Computed values

When Cu5 S1 Sc1 [P4/mmm, tetragonal] is calculated with SevenNet-l3i5 (machine-learned potential), the modulus of rigidity (Hill average) is 18.25 GPa, the E$_{VRH}$ is 51.48 GPa, the second-order elastic constant C$_{11}$ is 106.7 GPa, the second-order elastic constant C$_{12}$ is 100.6 GPa, the second-order elastic constant C$_{13}$ is 74.55 GPa and the second-order elastic constant C$_{33}$ is 146.8 GPa.